Computed values

When ilmenite-type MnNiO₃ (pair: Mn Ni) is calculated with PET-OMATPES, in a cluster expansion on structures that the potential relaxed and DFT didn't (remark: not scaled to DFT), the ordering energy by a learned potential's cluster expansion, scaled to DFT is 62 meV per atom.
When AuBe₄Lu (F4̄3m) is calculated with r²SCAN, the volume is 12.5 Å³ per atom.